Calculated properties

At the HISS level, MnSn (P2_13) shows a D(E) averaged from about 0.2 eV below to about 0.2 eV above E_F of 0.422 states/eV per atom, a spin polarization near the Fermi level of -23.65 % and a largest on-site spin moment of 4.465 Bohr magnetons.